vdW-DF3-opt1 gives Mg4IrPtIn2 in P-6m2 a V/N of 19 Å³/atom.